Calculated properties

Formula	Symmetry	Case	Method	Remark	Result
Mg3Au	P63/mmc	-	rSCAN	-	density of states within about 0.2 eV of the Fermi level 0.291 states/eV per atom
BaMg<sub>14</sub>Ga	Amm2	tin dopant on a magnesium site (site 2 of 7), Sn doping level: 1.79%	PBE	-	density of states within about 0.4 eV of the Fermi level 0.476 states/eV per atom
SnPtS<sub>4</sub>	P2/m	2D form, 1L	LDA	-	computed smallest direct gap 1.625 eV
Cd<sub>3</sub>Hg<sub>3</sub>Se<sub>2</sub>Te<sub>4</sub>	P1	chlorine dopant on a selenium site (site 1 of 2), 1 in every 4 substituted	LDA	doubtful: it includes the strain energy of another functional's geometry	substitution energy 0.12 eV
In<sub>2</sub>Al<sub>3</sub>AsSb<sub>4</sub>	R3m	-	PBE	without LO-TO splitting	highest zone-center phonon 311 cm⁻¹
NaBeAs	P63/mmc	(11-20) surface, 5.7 Å film	HSEsol	-	computed smallest direct gap 1.931 eV
Ga6Te3SeS2	-	sheet	LDA	-	formation energy -0.42 eV per atom
B13C2	R-3m	-	PBEsol	-	density of states within about 0.4 eV of the Fermi level 0.205 states/eV per atom
PtTe<sub>2</sub> (11-20) surface	P-3m1	film thickness 8.1 Å	PBEsol	-	surface energy 0.89 J/m²
TiHfCN	P4/mmm	(110) surface, 6.7 Å film	r2SCAN	-	work function 2.98 eV
HfAgGe	I4/mmm	neutral hafnium self-interstitial, pure-element reservoirs, 30-atom supercell	PBE+rVV10L	doubtful: it includes the strain energy of another functional's geometry	formation energy 4.26 eV
TaNbW2O8	Cmmm	(010) surface, 10.4 Å film	LDA	-	density of states within about 0.2 eV of the Fermi level 0.476 states/eV per atom